First-principles data

At the HSEsol level, CsTaSe3 [P63mc] shows a theoretical bandgap energy of 0.5 eV. According to r2SCAN+rVV10, RbScF4 [No. 11] has a theoretical bandgap energy of 6.8 eV. At the r2SCAN+D4 level, Li3CuTiS4 [No. 186] shows a theoretical bandgap energy of 1.6 eV. At the r2SCAN0 level, Rb3LuBr6 [No. 146] shows a theoretical bandgap energy of 6.7 eV. According to DD-r2SCANH with spin-orbit coupling, BaZnPH [No. 129] has a theoretical bandgap energy of 1.4 eV. At the hybrid DFT (HSE06) level, Tl3HgNbO5 [No. 8] shows a theoretical bandgap energy of 1.3 eV. At the DFT (r2SCAN) level, Ni3Ge [Fm-3m] shows a theoretical bandgap energy of 0.0 eV. According to hybrid DFT (HSE06), TlBr [No. 109] has a theoretical bandgap energy of 3.2 eV. Experimentally, TlBr (CsCl type, Pm-3m) has a band gap of 2.68 eV. At the DFT (r2SCAN) level, LuPtGa [No. 62] shows a theoretical bandgap energy of 0.0 eV. At the hybrid DFT (HSE06) level, Cs2Mo6Te3S3 [No. 189] shows a theoretical bandgap energy of 0.1 eV. According to hybrid DFT (HSE06), PbTh2O4F2 [No. 164] has a theoretical bandgap energy of 5.0 eV. According to r2SCAN+U, inverse spinel Mn2FeO4 [No. 74] has a theoretical bandgap energy of 0.7 eV.